cubic NiSbS (nickel antimony sulfide) (space group P2_13, no. 198), (001) face, 8.8 Å thick film by r²SCAN -> DOS within ~0.2 eV of E_F 0.444 states/eV per atom
orthorhombic BaSr2Pd2 (space group Cmc2_1, no. 36), (100) face, 8.9 Å thick film by r²SCAN -> DOS within ~0.2 eV of E_F 0.507 states/eV per atom
monoclinic Pd8InAl2 (space group C2/m, no. 12), (100) face, 19.3 Å thick film by mBEEF -> DOS within ~0.2 eV of E_F 0.412 states/eV per atom
CaRhBi2 (space group P4/nmm), (100) surface, 9.0 Å film by r2SCAN+D3(BJ)+SOC -> DOS within ~0.2 eV of E_F 0.395 states/eV per atom
tetragonal CoNiCu3 (space group I4mm, no. 107), (110) face, 7.0 Å thick film by r2SCAN+rVV10 -> DOS within ~0.2 eV of E_F 0.625 states/eV per atom, spin polarisation of the electronic states near the Fermi level -57.50 %, maximum atom-resolved spin moment 2.074 μB
tetragonal ordered NiGa0.8Al0.2 (space group P4/mmm, no. 123), (110) face, 8.2 Å thick film by r2SCAN+rVV10 (remark: doubtful) -> DOS within ~0.2 eV of E_F 0.562 states/eV per atom
monoclinic AgAl (space group C2/m, no. 12) by r2SCAN-L -> DOS within ~0.2 eV of E_F 0.267 states/eV per atom
hexagonal SrCuSb (space group P6_3/mmc, no. 194) by GGA-PBEsol -> DOS within ~0.2 eV of E_F 0.187 states/eV per atom
Hf2ZrTaS8 (space group C2/m), sheet, 2 layers by rVV10 -> DOS within ~0.2 eV of E_F 0.401 states/eV per atom
Ba2Pt6GaAs (space group R-3m) by r2SCAN+SOC -> DOS within ~0.2 eV of E_F 0.417 states/eV per atom
hexagonal Ru2IrCo (space group P-6m2, no. 187), (11-20) face, 6.7 Å thick film by r²SCAN -> DOS within ~0.2 eV of E_F 1.111 states/eV per atom, spin polarisation of the electronic states near the Fermi level 1.42 %, maximum atom-resolved spin moment 2.133 μB
rhombohedral Co2AgCu (space group R3m, no. 160), (11-20) face, 5.2 Å thick film by r2SCAN+rVV10 -> DOS within ~0.2 eV of E_F 0.602 states/eV per atom, spin polarisation of the electronic states near the Fermi level -44.34 %, maximum atom-resolved spin moment 2.120 μB